Computed values

Within r2SCAN ΔSCF on r2SCAN+rVV10 geometries, a surface Pd atom (bonded to 9 Pd, and to Si of the adsorbate; level with the adsorbate-free surface's top heavy atom) beside the adsorbed product of the step SiH4 → SiH3* + H* on clean Pd(111) (at a coverage of 0.95/nm²) (remark: its lab check passed, but had no case like this; the product may have lower forms) is found to have a Pd 3d5/2 core-level binding energy relative to EF (calibrated against one experimental peak) of 335.82 eV, a palladium 3d5/2 core-electron binding energy shift (ΔCEBE) from the same level in the substrate of 0.73 eV, a Pd 3d5/2 initial-state shift vs. the substrate line of 0.20 eV and a final-state contribution to the Pd 3d5/2 core-level shift relative to the substrate peak of 0.53 eV.